First-principles data

Calculations on Zn16Hf7OsO32 [C2/m] with r²SCANh yield a mass per unit volume of 7.08 g cm⁻³ and an energy relative to competing phases of 73 meV/atom.
Calculations on Cd3MgTe4 [P-43m] with HSE06 yield a calculated band gap of 2.00 eV.
Calculations on NbTe5 [Cmcm] with r2SCAN yield an enthalpy of formation of -0.27 eV atom⁻¹.
Calculations on Li4Mn3OF11 [P1] with r²SCAN+U yield a G-modulus of 25 GPa and an E-modulus of 64 GPa.
Calculations on the Cr_Lu defect in orthorhombic Lu2Mo3O12 with r²SCAN, against HSE06's band edges yield a position of the defect's donor level below E_CBM of 3.73 eV, an acceptor level above the VBM of 5.04 eV and a deepest defect level measured from the nearest band edge of 1.75 eV.
Calculations on the neutral V_Cu defect in Cu2In2S5Zn [Cm] (Cu-rich) with r2SCAN yield a formation enthalpy of 0.32 eV.
With r²SCAN+rVV10, we obtain for the NW2 (10-10) surface [P63/mmc] a surface energy σ of 3.43 J m-2.
With PBE0, we obtain for F48Ge7MnPb8 [P-1] an atomic volume of 16.3 Å3/atom.
Calculations on the (10-12) surface of Nb2Mn3Ir [P63/mmc] with r2SCAN yield a work function of 4.09 eV.
With r2SCAN, we obtain for the neutral V_Al defect in Al4As2O9 [Pbam] (Al-rich) a formation enthalpy of 11.50 eV.
With r²SCAN+rVV10, we obtain for PdSeTe [P3m1] an atomic volume of 22.0 Å3/atom.
With r2SCAN, we obtain for Ca2Zn17 [R-3m] a bulk modulus B_0 of 80 GPa.